Simulation summary

Crystal  Space group  Case  Method  Remark  E<sub>form</sub> [eV]
Fe<sub>3</sub>RuSr<sub>4</sub>O<sub>12</sub>  P4/mmm  neutral oxygen interstitial (O<sub>i</sub>), 40-atom cell, from the pure elements  r²SCAN  doubtful  4.57
Cu<sub>3</sub>Au  P6<sub>3</sub>/mmc  neutral vacant gold site (Va<sub>Au</sub>), 24-atom cell, Au-rich  LDA  doubtful: it includes the strain energy of another functional's geometry  2.56
BaAgAuSnSe4  C2  neutral Sn vacancy, 32-atom cell, from the pure elements  PET-OMat-S (machine-learned potential)  -  3.81
NiCo<sub>2</sub>ScC  P4/mmm  neutral vacant nickel site (Va<sub>Ni</sub>), 30-atom cell, from the pure elements  HSE06  doubtful: it includes the strain energy of another functional's geometry  1.23
MgNaSO<sub>4</sub>F  C2/c  neutral magnesium-on-sodium antisite (Mg<sub>Na</sub>), 32-atom cell, from the pure elements  r²SCAN  -  3.42
ordered Sr<sub>0.75</sub>Ca<sub>0.25</sub>F<sub>2</sub>  I4/mmm  neutral fluorine interstitial (F<sub>i</sub>), 48-atom cell, from the pure elements  r2SCAN+D3(BJ)  -  0.49
PbCdSnTe3  P1  neutral Pb-on-Te antisite (next to 3 Cd, 2 Pb and 1 Sn), 36-atom cell, from the pure elements  HSE06  doubtful: it includes the strain energy of another functional's geometry  1.92
SrMg3SnN4  Cm  neutral N vacancy (site 3 of 4), 27-atom cell, from the pure elements  SevenNet-0 (machine-learned potential)  -  2.74
AlIn<sub>6</sub>PSb<sub>6</sub>  P1  neutral vacant indium site (Va<sub>In</sub>) (site 2 of 6), 28-atom cell, from the pure elements  r²SCAN  doubtful  3.13
RuNiCaGe<sub>2</sub>  I-4m2  neutral nickel-on-germanium antisite (Ni<sub>Ge</sub>), 25-atom cell, from the pure elements  optPBE-vdW  doubtful: it includes the strain energy of another functional's geometry  1.28
PbCsI<sub>3</sub>  Cmcm  neutral vacant cesium site (Va<sub>Cs</sub>), 30-atom cell, from the pure elements  MACE-MPA-0+D3(BJ) (machine-learned potential)  -  3.52
GaIn<sub>5</sub>TeSe<sub>5</sub>  P3m1  neutral hydrogen in an interstitial position (H<sub>i</sub>), 36-atom cell, from the pure elements  BEEF-vdW  doubtful: it includes the strain energy of another functional's geometry  1.93
IrTa<sub>4</sub>C<sub>2</sub>  Cmcm  neutral tantalum-on-iridium antisite (Ta<sub>Ir</sub>), 42-atom cell, from the pure elements  PBEsol  -  2.12
CaRh3O4  Pm-3n  neutral Rh vacancy, 32-atom cell, from the pure elements  TM  doubtful: it includes the strain energy of another functional's geometry  1.30
Al<sub>2</sub>Fe<sub>5</sub>  R-3m  neutral vacant aluminum site (Va<sub>Al</sub>), 28-atom cell, Fe-rich  HSE06  doubtful: it includes the strain energy of another functional's geometry  1.49
Zr<sub>8</sub>NO<sub>3</sub>  C2/m  neutral vacant zirconium site (Va<sub>Zr</sub>) (site 2 of 3), 36-atom cell, from the pure elements  SevenNet-l3i5 (machine-learned potential)  -  1.31